Computed values

compound; system; method; distance from the Ti solute to the nearest Cu atom [Å]; atoms-in-molecules (AIM) charge of the Ti solute atom [e]; atomic magnetic moment of the Ti solute, Hirshfeld partitioning [Bohr magnetons]; Voronoi volume V_V of solute Ti [Å^3]
Ti at the Σ13 (320)[001] symmetric tilt grain boundary in fcc Cu; most stable site, one solute atom per 0.69 nm²; r2SCAN meta-GGA; 2.68; 1.43; 0.00; 14.0